Simulation summary

CdIn2S4 (Fd-3m, #227)
functional: r2SCAN0
energy of formation: -0.9 eV per atom

stannite-type Cu2CoSnS4
functional: r2SCAN+rVV10
energy of formation: -0.5 eV per atom

Eu3S4 (I-43d, #220)
functional: BEEF-vdW
energy of formation: -1.9 eV per atom

Ba3InS4Cl (I4/mcm, #140)
functional: revPBE
energy of formation: -1.7 eV per atom